Computed values

DFT (r2SCAN) run on Pt6Al3Ge2Si in P21 finished: crystal density = 13.16 g/cc, decomposition energy ΔEd (compound minus competing phases) = 166 meV per atom, cohesion energy = 5.44 eV per atom, N(EF) = 0.29 per eV per atom
DFT (r2SCAN) run on Hf7AgGa2 in P4/mmm finished: atomic volume = 19.6 Å³/atom
DFT (r2SCAN) run on Cs2PbS3 in C2/m, (10-1) surface plane finished: specific surface energy = 0.18 J m⁻²
DFT (r2SCAN) run on Co3Pt in Pmma finished: net magnetic moment μ = 1.57 μB per atom